Computed values

r2SCAN with HSE06 band edges predicts that a sulfur vacancy (VS) in CuInS4Si [I-4] (growth conditions giving the lowest defect formation energy) has a formation energy (E_F = E_g/2) of 1.20 eV.